First-principles data

[rev-vdW-DF2] reaction CHCHCCCHCH* → CHCHCCCH* + CH* on Si-terminated IrSi(011) (axes b < a < c) (remark: this method missed its lab check): activation energy from the adsorbed reactant = 1.92 eV
[LDA] monoclinic (P21/c) Hf0.5Zr0.5O2 with Gd on 18.8% of the cation sites and compensating vacancies on 4.69% of the O sites, stress-free, one quasi-random Hf13Zr13Gd6O61 cell: average clamped static dielectric constant = 17.8, minimum principal value of the static relative permittivity tensor at fixed strain = 15.7, middle principal static relative permittivity at fixed strain = 18.4, ε_max^S (static, largest principal value) = 19.4
[ωB97M-V//ωB97X-D3(BJ)] the gas-phase dissociative ionization e⁻ + Rh(thd)(CO) → Rh(thd)⁺ + CO + 2 e⁻, thd: 2,2,6,6-tetramethyl-3,5-heptanedionato (remark: not checked against measurements): thermodynamic threshold energy at 0 K = 8.85 eV
[r2SCAN+rVV10] Si₃₂C₁₆O₄₈H₃₂ supercell representing OSG (SiCOH) with one CH₂ bridge per three oxygen bridges, reaction Si-C + HF → Si-F + H-C of one molecule with one Si-C bond, activated complex formed at one 1.86 Å bond taken as typical, where the attacked silicon bonds to 2 O and 2 C and the departing carbon to 2 H and 2 Si, making angles of 108°, 110° and 118° with the bond (remark: the glass is a bond-switching model): imaginary frequency (rest of the glass fixed) = 567 cm^-1, Si···C separation of the attacked centre and the leaving atom = 2.19 Å, r(Si_attacked–F_molecule) = 2.02 Å, distance between the attacking molecule's fluorine and the transferring hydrogen = 1.27 Å, leaving C–transferred H separation = 1.26 Å
[r2SCAN + Boltzmann transport with a constant mean free path] Au₅Sr (P6/mmm, hexagonal), r2SCAN lattice parameters and atomic positions (remark: not checked against measurements): transverse ordinary magnetoresistance Δρ/ρ0 (three-axis mean, B × mean free path = 100 T·nm) = 3.5 %, transverse ordinary magnetoresistance Δρ/ρ0 (three-axis mean, B × mean free path = 1000 T·nm) = 64 %, orbital LMR at B × MFP = 100 T nm (mean of three axes) = 1.8 %, orbital LMR at B × MFP = 1000 T nm (mean of three axes) = 28 %
[r2SCAN+rVV10 with PBEsol's Born charges and ε∞] 4-formula-unit SrTiO₃ perovskite supercell with 3 Ba substituted for Sr, lowest arrangement found, (001) film at -1% biaxial strain, space group Pm, pseudocubic axes a ≤ b, single domain at 0 K and fixed strain (remark: this method missed its lab check; functionals give different space groups; for one orientation of the dopants; the cell is polar, so this may be a frozen ferroelectric's response; omits the quantum motion that keeps real SrTiO3 non-polar): minimum principal static relative permittivity = 30.9, middle eigenvalue of the static dielectric tensor = 258, highest principal value of the static permittivity tensor = 383
[DD-RSH-CAM] 3C-SiC (F-43m), Pd on C's site (remark: less sure for a partly filled d or f shell): (2+/+) double donor level above the valence band = 1.83 eV, (2+/+) double donor level below the conduction band = 0.61 eV, (+/0) donor level above the valence band = 2.14 eV, donor ionization energy (+/0) = 0.31 eV
[DD-PBE0 on HSE06 geometries] α-quartz SiO2 (P3221), interstitial Fe, charge +2, spin 2, about C1 symmetry: combined contribution of all iron atoms to the net spin magnetisation = 3.79 electrons, combined contribution of all oxygen atoms to the net spin magnetisation = 0.21 electrons, combined contribution of all silicon atoms to the net spin magnetisation = 0.01 electrons
[harmonic transition-state theory on RPBE//rev-vdW-DF2] HCl_ads + O_ads -> OH_ads + Cl_ads on Al₃Sc(111) (mixed Al/Sc-terminated): log10 k_fwd (s⁻¹ per site, unit coverages) at 200 °C = 9.8, log10 k_fwd (s⁻¹ per site, unit coverages) at 300 °C = 10.1, log10 k_fwd (s⁻¹ per site, unit coverages) at 400 °C = 10.2, log10 of the reverse reaction rate per site in s⁻¹ at unit coverages and 300 °C = 7.0
[r2SCAN+rVV10] layered hexagonal GaN doped with 33.3 cat% In, held flat, pinned to the wurtzite polymorph's (0001) surface mesh, biaxial in-plane strain of -1%, cation disorder from a single Ga₃₂In₁₆N₄₈ SQS (remark: the same calculation in HSE06 missed its lab check): calculated VBM–CBM gap (counting any defect levels) = 1.65 eV
[ωB97M-V/C-PCM//B3LYP-D4] Si–H bond scission by OH⁻(aq) in the SiGe model cluster SiH(GeH₃)F–H, microsolvated by 3 extra waters, 1 mol/L etchant, associative route (remark: this method missed its lab check; no saddle was found, so a constrained structure stands in for it): Gibbs energy of the Si–H cleavage transition state (TS2) at 25 °C measured from the reactants at infinite separation = 21.5 kJ mol⁻¹
[HSE] anatase TiO2 (I41/amd), Fe on Ti's site, charge -1, spin 5/2, about D2d symmetry, nucleus: Ti with 6 O at 1.87 to 1.99 Å, 3.75 Å from the atom with the most spin, mean of 4 alike (remark: hardly checked against measurements for such a metal): ⁴⁷Ti isotropic hyperfine coupling constant = -0.60 MHz, anisotropic HFCC b(⁴⁷Ti) in A∥ = A_iso + 2b = -0.19 MHz
[PBE0-D3(BJ)//ωB97X-D3(BJ)] gas-phase dissociative ionization e⁻ + TiF4(thf) → TiF3(thf) + F⁺ + 2 e⁻, thf: tetrahydrofuran (remark: not checked against measurements): thermodynamic threshold energy at 0 K = 22.70 eV
[GGA-PBEsol] W(110) with 1/4 ML of substitutional Cr in the topmost layer (remark: the added element's arrangement is assumed): Cr d-band center relative to EF, topmost layer = -0.05 eV, W d-band center relative to EF, topmost layer = 0.00 eV
[PBE0-D3(BJ)//ωB97X-D3(BJ)] gas-phase electron-impact dissociative ionization e + GaH(OH)₂ → GaH(OH)⁺ + OH + 2e (remark: not checked against measurements): thermodynamic threshold energy at 0 K = 11.61 eV
[ωB97M-V//ωB97X-D3(BJ)] gas-phase dissociative electron attachment e⁻ + n-C5H12 → CH3CH2CH2CH2CH2⁻ + H, parent molecule: pentane (remark: not checked against measurements): thermodynamic threshold energy at 0 K = 4.31 eV